First-principles data

LiAl(PO4)F in P-1 by DFT-r2SCAN => number of electrons in occupied 2p states per F atom 5.7, normalized first moment of the occupied F 2p projected density of states about the VBM -4.68 eV
bismuth tantalum oxide BiTaO₄ in P1̄, triclinic by DFT-r2SCAN => number of electrons in occupied 6s states per Bi atom 1.8, normalized first moment of the occupied Bi 6s projected density of states about the VBM -7.97 eV, number of electrons in occupied 6p states per Bi atom 1.2, normalized first moment of the occupied Bi 6p projected density of states about the VBM -3.71 eV, number of electrons in occupied 5d states per Ta atom 2.3, normalized first moment of the occupied Ta 5d projected density of states about the VBM -4.08 eV
C₅H₄NO₃PSn in P2₁/c, monoclinic by r2SCAN+rVV10 => number of electrons in occupied 5p states per Sn atom 1.2, normalized first moment of the occupied Sn 5p projected density of states about the VBM -2.89 eV, number of electrons in occupied 2p states per C atom 2.9, normalized first moment of the occupied C 2p projected density of states about the VBM -5.38 eV, number of electrons in occupied 3p states per P atom 1.3, normalized first moment of the occupied P 3p projected density of states about the VBM -5.94 eV
rubidium barium uranium sulfide Rb₃Ba₂US₆ in C2/m, monoclinic by r2SCAN+rVV10 => number of electrons in occupied 4p states per Rb atom 6.0, normalized first moment of the occupied Rb 4p projected density of states about the VBM -10.58 eV, number of electrons in occupied 5p states per Ba atom 6.0, normalized first moment of the occupied Ba 5p projected density of states about the VBM -12.08 eV, number of electrons in occupied 6d states per U atom 2.7, number of electrons in occupied 5f states per U atom 2.8
dhcp Gd in P6₃/mmc, hexagonal by DFT-r2SCAN => number of electrons in occupied 5d states per Gd atom 2.1, normalized first moment of the occupied Gd 5d projected density of states about E_F -1.20 eV, number of electrons in occupied 4f states per Gd atom 7.0, normalized first moment of the occupied Gd 4f projected density of states about E_F -5.79 eV
thallium chromium oxide TlCr₃O₈ in C2/m, monoclinic by r2SCAN+U => number of electrons in occupied 2p states per O atom 4.7, normalized first moment of the occupied O 2p projected density of states about the VBM -3.08 eV
NaCrF4 in P21/c by r2SCAN+U => number of electrons in occupied 3d states per Cr atom 3.8, normalized first moment of the occupied Cr 3d projected density of states about the VBM -2.06 eV, number of electrons in occupied 2p states per F atom 5.7, normalized first moment of the occupied F 2p projected density of states about the VBM -3.56 eV
C₄H₉N in P2₁/c, monoclinic by r2SCAN+rVV10 => number of electrons in occupied 2p states per C atom 3.0, normalized first moment of the occupied C 2p projected density of states about the VBM -4.96 eV, number of electrons in occupied 1s states per H atom 0.7, normalized first moment of the occupied H 1s projected density of states about the VBM -5.46 eV, number of electrons in occupied 2p states per N atom 3.8, normalized first moment of the occupied N 2p projected density of states about the VBM -3.90 eV